Calculated properties

Th2O2Te [I4/mmm] by the learned potential PET-MAD, at its own relaxed structure and not DFT's -> volume in a learned potential, at its own relaxed structure 20.17 Å³ per atom, formation energy in a learned potential, at its own relaxed structures -3.035 eV per atom, energy above rivals in a learned potential, at its own relaxed structures -17 meV per atom
intermetallic Li7BaPd [P-6] by the learned potential PET-MAD, at its own relaxed structure and not DFT's -> volume in a learned potential, at its own relaxed structure 23.92 Å³ per atom, formation energy in a learned potential, at its own relaxed structures -0.071 eV per atom, energy above rivals in a learned potential, at its own relaxed structures 72 meV per atom
LiPaTeO6 [P312] by the learned potential PET-MAD, at its own relaxed structure and not DFT's -> volume in a learned potential, at its own relaxed structure 13.75 Å³ per atom, formation energy in a learned potential, at its own relaxed structures -2.209 eV per atom, energy above rivals in a learned potential, at its own relaxed structures 192 meV per atom
Ca2Al3SiH2 [P4mm] by the learned potential PET-MAD, at its own relaxed structure and not DFT's -> volume in a learned potential, at its own relaxed structure 17.56 Å³ per atom, formation energy in a learned potential, at its own relaxed structures -0.363 eV per atom, energy above rivals in a learned potential, at its own relaxed structures 68 meV per atom
LiReIr4Zn2 [P4/mmm] by the learned potential PET-MAD, at its own relaxed structure and not DFT's -> volume in a learned potential, at its own relaxed structure 13.32 Å³ per atom, formation energy in a learned potential, at its own relaxed structures -0.123 eV per atom, energy above rivals in a learned potential, at its own relaxed structures 134 meV per atom
KNaZrTe3 [P21/m] by the learned potential PET-MAD, at its own relaxed structure and not DFT's -> volume in a learned potential, at its own relaxed structure 37.17 Å³ per atom, formation energy in a learned potential, at its own relaxed structures -1.155 eV per atom, energy above rivals in a learned potential, at its own relaxed structures 45 meV per atom
intermetallic Li8SrPt [Fm-3m] by the learned potential PET-MAD, at its own relaxed structure and not DFT's -> volume in a learned potential, at its own relaxed structure 23.75 Å³ per atom, formation energy in a learned potential, at its own relaxed structures -0.135 eV per atom, energy above rivals in a learned potential, at its own relaxed structures 73 meV per atom
Y2AgSi3 (yttrium silver silicide) [P-6m2] by the learned potential PET-MAD, at its own relaxed structure and not DFT's -> volume in a learned potential, at its own relaxed structure 19.98 Å³ per atom, formation energy in a learned potential, at its own relaxed structures -0.590 eV per atom, energy above rivals in a learned potential, at its own relaxed structures 63 meV per atom